Calculated properties

Calculations on HgTaO3 (P41212) with DFT (PBEsol) yield a volume of 14.9 Å3/atom. With r2SCAN meta-GGA, we obtain for CaTc2Ge2 (C2/m) a ΔEf of -0.35 eV per atom. Calculations on the BePdSe2(100) surface (P-4m2) with r2SCAN meta-GGA yield a surface energy of 0.78 J m-2. Calculations on Tb2Al (P63/mmc) with r²SCAN, harmonic yield a minimum optical phonon frequency at q = 0 (r2SCAN, imaginary given as negative) of 66 1/cm, a highest zone-centre mode frequency from r²SCAN, neglecting LO–TO splitting of 244 1/cm, a lowest phonon frequency at cell-doubling wave vectors from r2SCAN (negative values denote imaginary modes) of -34 1/cm, a phonon ω_min (r2SCAN, negative if imaginary, else 0) of -34 1/cm and a maximum phonon wavenumber at the r2SCAN level of 248 1/cm.